[r2SCAN] monoclinic EuIn₄ intermetallic (C2/m, no. 12): net spin moment = 1.4 μB/atom
[PBEsol] Ba2Ca2PBiO (I4mm), neutral Ca interstitial, 35-atom cell, from the pure elements: defect formation enthalpy ΔHf = 1.9 eV
[HSE06] rhombohedral scandium sulfide Sc₃S₂ (R3̄m, no. 166): density of states within about 0.4 eV of the Fermi energy = 0.595 states/eV per atom
[HSE06] hexagonal manganese bismuth telluride Mn₂BiTe (P6̄m2, no. 187), neutral Bi-on-Mn antisite defect (Bi_Mn), 32-atom cell: net spin magnetic moment per cell = 59.37 Bohr magnetons, maximum spin magnetic moment on a single atom = 4.362 Bohr magnetons
[r2SCAN] WCr8 (I4/mmm), (110) surface, 12.1 Å film: surface energy σ = 3.6 J m⁻²
[HISS] rhombohedral hafnium zirconium vanadium nitride Hf₂Zr₂VN₅ (R3̄m, no. 166), S at the N position (S_N) (next to 3 Hf and 3 Zr), 1 in 20: net spin magnetic moment per cell = 9.947 Bohr magnetons, maximum spin magnetic moment on a single atom = 2.255 Bohr magnetons
[r2SCAN] orthorhombic NbRuFePt intermetallic (Pmmm, no. 47), neutral Nb-on-Ru antisite defect (Nb_Ru), 32-atom cell: density of states within about 0.4 eV of the Fermi energy = 0.628 states/eV per atom, spin polarization near the Fermi level = -28.71 %, net spin magnetic moment per cell = 19.89 Bohr magnetons, maximum spin magnetic moment on a single atom = 2.862 Bohr magnetons
[WC] tetragonal thallium mercury tin telluride Tl₂HgSnTe₄(100) slab (I4̄2m, no. 121), 12.6 Å film: calculated energy gap = 0.6 eV